compound & case & functional & Hf-H distance (new bond, first product) [Å] & Mayer bond order between the newly bonded Hf and H atoms in the first product & Hirshfeld atomic charge of hafnium in product 1 [e] & Si-O bond length in the second product (bond formed by the reaction) [Å] & Mayer's bond order for the new silicon-oxygen bond in the second-listed product & q_Hirshfeld(Si) in product 2 [e] \\
\hline
gas-phase reaction Hf(CH3O)(MeCp)2(CH3) + SiH(NH2)3 → HfH(MeCp)2(CH3) + Si(NH2)3(OCH3) & second reactant: a molecular model of a hydride on nitride; surface modeled: silicon nitride & ωB97X-D3(BJ) & 1.86 & 0.96 & 0.47 & 1.65 & 1.14 & 0.49 \\